tetragonal Ba2LaRh [P4/nmm], (1 0 0) slab, 6.1 Å thick film by HISS+SOC => work function φ 2.5 eV